DFT results

NbRuNiAl (I-4m2), at 8 GPa / PET-OMat-S (machine-learned potential) / average volume per atom 14 Å³ per atom
Al2Zr2O7 (Fd-3m, no. 227) / MACE-MPA-0 (machine-learned potential) / lowest optical phonon frequency at Γ (imaginary shown as negative) -299.0 cm⁻¹
Mg2Cd2HgSeTe4 (Cm, no. 8) / HSE06 (remark: without LO-TO splitting) / highest optical phonon frequency at Γ 277 cm⁻¹
WMoCuAl9 (P312, no. 149) / PBEsol / bulk modulus B_0 132 GPa
SiC (C2/m, no. 12), -3.6% uniaxial deformation along [100], cell otherwise fixed / TPSS / calculated band gap 0.2 eV; vs lab value: unstrained SiC (α, P63mc): band gap = 3.0 eV (300 K)
MgSiPAs (I212121) / PBEsol (remark: doubtful) / average high-frequency dielectric constant 9.559 / directionally averaged long-wavelength refractive index 3.092
La2RhGe (Amm2, no. 38) / PBEsol / electronic DOS in a window of about ±0.2 eV centered on the Fermi energy 0.888 states/eV per atom / average band velocity magnitude at E_F 2.882 10⁵ m/s / Hill-averaged shear modulus G_H 17.83 GPa / Hill-averaged Young's modulus 49.45 GPa / orientationally averaged unscreened plasma frequency 3.147 eV / mean ρ_0 × λ over crystal directions 15.44 10⁻¹⁶ Ω m²
Ti3C2N (P-3m1, no. 164), with the lattice vectors of Zr3C2N / r2SCAN / ρλ product along [001] 27.85 10⁻¹⁶ Ω m²
Mg6ZrO8 (Fm-3m, no. 225) / RPA@r2SCAN / heat of formation -3.1 eV/atom
MoNiCu2 (P4mm, no. 99) / LDA / Θ_D (elastic) 451.1 K
ordered InP0.25Sb0.75 (R3m, no. 160), (0001) in-plane biaxial strain of -4.5%, no out-of-plane cell relaxation / LDA / electronic DOS in a window of about ±0.2 eV centered on the Fermi energy 0.042 states/eV per atom / total energy per atom referenced to zero strain 52.99 meV atom⁻¹ / average in-plane stress (σ_xx + σ_yy)/2 (tensile > 0) -6.639 GPa
ordered Cd0.2Zn0.8Te (R3m, no. 160) / r2SCAN / electron effective mass m* 0.11 mₑ
ScHBrI (R3m) / SevenNet-l3i5+D3(BJ) (machine-learned potential) / average volume per atom 22 Å³ per atom
Ag2TiCrS4 (P2/m) / PBEsol (remark: without LO-TO splitting) / highest optical phonon frequency at Γ 459 cm⁻¹
SrLaAgSn (F-43m, no. 216) / r2SCAN-L / heat of formation -0.6 eV/atom
Y6MoO12 (R-3, no. 148), applied [11-20]–[1-100] shear of +3% / r2SCAN (remark: without LO-TO splitting) / highest optical phonon frequency at Γ 763 cm⁻¹
NaInZrSe3 (P21/m, no. 11) / r2SCAN / average volume per atom 26 Å³ per atom
CuAgAl2C2O2Cl8 (P1, no. 1), +1.5% [010] uniaxial strain / DD-RSH-CAM / calculated E_g^dir 8.409 eV
RbCsCd2As2 (P-3m1, no. 164) / HSE06 / lowest optical phonon frequency at Γ (imaginary shown as negative) 35.95 cm⁻¹
MgSnO3 (P21/m), -0.8% uniaxial strain along [010] / PBEsol / total energy per atom referenced to zero strain 0.548 meV atom⁻¹ / uniaxial stress (tension positive) -1.673 GPa
VSeBr (P21/m, no. 11) / rVV10 / average volume per atom 23 Å³ per atom
ScBiSb2Se2Te4 (Pm, no. 6) / HSE06+D3(BJ) / harmonic mean of the directional hole effective masses 0.161 mₑ / highest Γ-point phonon frequency of the simulation cell 246.7 cm⁻¹ / mixing energy relative to ScSb3Se2Te4 and ScBi3Se2Te4 in the Pm structure -1.869 meV atom⁻¹
LaSnP2 (P4/mmm, no. 123) / HSE06 (remark: doubtful) / electronic DOS in a window of about ±0.4 eV centered on the Fermi energy 0.290 states/eV per atom
NaLaS2 (R-3m, no. 166) / r2SCAN / cell length a 4.225 angstrom / c-axis length 19.84 angstrom / theoretical density 3.671 g/cm³ / average nearest-neighbor distance ⟨d_NN⟩ 2.923 angstrom / mean interatomic distance between sulfur and its 6 nearest neighbouring atoms 2.948 angstrom